Calculated properties

Q: What does DFT-HSE06 give for Ru3Pt2Ni [P4/mmm] (under biaxial strain of -0.75% in the (100) plane)?
A: The mean atomic volume is 13 A^3/atom.

Q: What does DFT-HSE06 give for ZrIn2Al [I-4m2]?
A: The elastic stiffness coefficient c13 is 43.65 GPa, the elastic stiffness coefficient c33 is 171.1 GPa, the elastic stiffness coefficient c44 is 62.97 GPa, the Poisson's ratio νH in the Hill approximation is 0.220, the longitudinal wave speed cL in a polycrystal is 5.063 km/s and the polycrystalline transverse sound velocity is 3.034 km/s.

Q: What does DFT-PBEsol give for SnGe5C2 [Cmm2] (at 4 GPa) (remark: doubtful: the cell's symmetry or starting geometry may have kept it from a lower structure)?
A: The mean atomic volume is 17 A^3/atom.

Task: estimate the Hartree-Fock result for In4AsPSb2 [I-4] (+1% uniaxial strain along [001]).
Answer: total energy per atom referenced to zero strain 0.668 meV atom⁻¹ and uniaxial stress (tension positive) 0.709 GPa

Task: estimate the TM result for CsYHgF6 [P312] (+2% axial strain in the [0001] direction).
Answer: uniaxial stress (tension positive) 0.199 GPa

Task: estimate the DFT-r2SCAN result for Pd5In [R32] (on the lattice of Ag5In).
Answer: basal-plane ρe-ph at 300 K 13.30 μΩ-cm, e-ph resistivity at 300 K (I ∥ c) 24.69 μΩ-cm, λep 0.234 and electronic mean free path ℓ at 300 K 9.751 nm

Q: What does LDA+U give for Gd2MnCo2 [Immm]?
A: The total magnetic moment per atom is 2.3 μB/atom.

Task: estimate the SevenNet-l3i5 (machine-learned potential) result for full-Heusler TiCo2Ga (under biaxial strain of +1.5% in the (001) plane).
Answer: frequency of the lowest Γ-point optical mode (negative values denote imaginary frequencies) 132.1 cm^-1